Ti-Ag compound Ti<sub>2</sub>Ag [I4/mmm, tetragonal], uniaxial [001] strain of -0.5% by EAM (force field) -> energy relative to the unstrained cell 0.069 meV/atom, uniaxial stress, positive in tension -0.241 GPa
cristobalite-type aluminium phosphate [I-4, tetragonal], uniaxial [100] strain of +1.5% by LDA -> energy relative to the unstrained cell 0.388 meV/atom, uniaxial stress, positive in tension 0.595 GPa
Al<sub>5</sub>As<sub>5</sub>GaP [P3m1, trigonal], biaxially strained by -2.4% in the (0001) plane by PBEsol -> energy relative to the unstrained cell 14.01 meV/atom, mean in-plane stress, positive in tension -4.314 GPa
cobalt phosphosulfide [Pmn2<sub>1</sub>, orthorhombic], uniaxial [100] strain of -2% by r2SCAN -> energy relative to the unstrained cell 4.284 meV/atom, uniaxial stress, positive in tension -5.100 GPa
CdZn3Se4 [R3m], -2.4% biaxial strain in the (11-20) plane by PET-OMAD-S (machine-learned potential) -> energy relative to the unstrained cell 9.026 meV/atom, mean in-plane stress, positive in tension -2.537 GPa
COZr<sub>2</sub> [R-3m, rhombohedral], uniaxial [0001] strain of +1% by SevenNet-0 (machine-learned potential) -> energy relative to the unstrained cell 0.749 meV/atom, uniaxial stress, positive in tension 1.935 GPa
ordered Sc<sub>0.25</sub>In<sub>0.25</sub>Al<sub>0.5</sub>N [R3m, rhombohedral], biaxially strained by +0.5% in the (0001) plane by PBEsol -> energy relative to the unstrained cell 0.733 meV/atom, mean in-plane stress, positive in tension 2.608 GPa
Na2GeMoN4 [I-4], -1.6% uniaxial strain along [001] by PET-OMat-S+D3(BJ) (machine-learned potential) -> energy relative to the unstrained cell 0.647 meV/atom, uniaxial stress, positive in tension -0.898 GPa
HfSe<sub>2</sub>SnTe<sub>2</sub> [C2/m, monoclinic], biaxially strained by +2% in the (100) plane by r2SCAN+D3(BJ) -> energy relative to the unstrained cell 5.427 meV/atom, mean in-plane stress, positive in tension 1.345 GPa
Al<sub>2</sub>As<sub>5</sub>BGa<sub>2</sub> [R3m, rhombohedral], biaxially strained by +1% in the (10-10) plane by PBEsol -> energy relative to the unstrained cell 2.061 meV/atom, mean in-plane stress, positive in tension 1.557 GPa
ordered CsCuTe<sub>0.75</sub>Se<sub>0.25</sub> [Cm, monoclinic], uniaxial [100] strain of -1.5% by r2SCAN -> energy relative to the unstrained cell 0.488 meV/atom, uniaxial stress, positive in tension -0.251 GPa
27R-silicon carbide, biaxially strained by +1.6% in the (0001) plane by EDIP (force field) -> energy relative to the unstrained cell 8.237 meV/atom, mean in-plane stress, positive in tension 7.800 GPa